When cubic Sr3Mg8Rh4 intermetallic (Fm-3m) is calculated with r²SCAN, the E_form is -0.28 eV atom⁻¹.
When monoclinic strontium rhenium oxide SrReO4 (P21/c) is calculated with r²SCAN, the E_form is -2.35 eV atom⁻¹.
We ran r²SCAN on ScCo7Ga16 (P1) and found that its E_form is -0.18 eV atom⁻¹.
We ran r²SCAN on RhAuZn (P4/nmm) and found that its E_form is -0.21 eV atom⁻¹.
We ran PBEsol on monoclinic molybdenum cobalt silicide Mo6Co5Si2 (C2/m) and found that its E_form is -0.35 eV atom⁻¹.
When Bi16AuZr15O56 (P1) is calculated with r²SCAN, the E_form is -2.46 eV atom⁻¹.
We ran r²SCAN on tetragonal ReTaZnON3 (P-4m2) and found that its E_form is -0.97 eV atom⁻¹.
We ran r²SCAN on orthorhombic barium lutetium oxide BaLu2O4 (Cmcm) and found that its E_form is -3.52 eV atom⁻¹.
We ran r²SCAN on monoclinic aluminum vanadium oxide Al2V4O13 (C2/m) and found that its E_form is -2.70 eV atom⁻¹.
When monoclinic TiAlYCaO6 (Pc) is calculated with r²SCAN, the E_form is -3.53 eV atom⁻¹.
When tetragonal vanadium antimonide VSb2 (I4/mcm) is calculated with r²SCAN, the E_form is -0.09 eV atom⁻¹.
We ran r²SCAN on hexagonal Ir2Se3O9 (P63/m) and found that its E_form is -0.68 eV atom⁻¹.
When rhombohedral nickel gallium silicide Ni2GaSi3 (R-3m) is calculated with r²SCAN, the E_form is -0.38 eV atom⁻¹.
When monoclinic nickel rhodium tin telluride NiRhSnTe (P21/m) is calculated with r²SCAN, the E_form is -0.32 eV atom⁻¹.
When tetragonal lanthanum magnesium palladium germanide LaMgPdGe2 (I-4m2) is calculated with r²SCAN, the E_form is -0.83 eV atom⁻¹.
When tetragonal strontium rhodium boride Sr2Rh4B (I4/mmm) is calculated with r²SCAN, the E_form is -0.15 eV atom⁻¹.
When rhombohedral CrCl3 (R-3) is calculated with r2SCAN+U+rVV10, the E_form is -1.43 eV atom⁻¹. Experimentally, CrCl3 (hexagonal) has a formation enthalpy of -563.2 kJ/mol (298 K).
We ran r2SCAN+rVV10 on cubic NaSbTe2 (Fd-3m) and found that its E_form is -0.53 eV atom⁻¹.
When Ac11Cr4ThN20 (P4) is calculated with r²SCAN, the E_form is -1.32 eV atom⁻¹.
When tetragonal CoSiN2 (I-42d) is calculated with r2SCAN+rVV10, the E_form is -0.76 eV atom⁻¹.
We ran HSE06 on orthorhombic GaAsO4 (Imma) and found that its E_form is -1.53 eV atom⁻¹. In the lab, GaAsO4 (P3121) shows a formation enthalpy of -240.6 kcal/mol (298 K).
We ran r2SCAN+rVV10 on hexagonal AgLa3SiSe7 (P63) and found that its E_form is -1.68 eV atom⁻¹.
We ran r²SCAN on hexagonal iron nickel zinc phosphide Fe3Ni9Zn2P7 (P-6) and found that its E_form is -0.38 eV atom⁻¹.
When triclinic CsSeS (P-1) is calculated with r2SCAN+rVV10, the E_form is -0.82 eV atom⁻¹.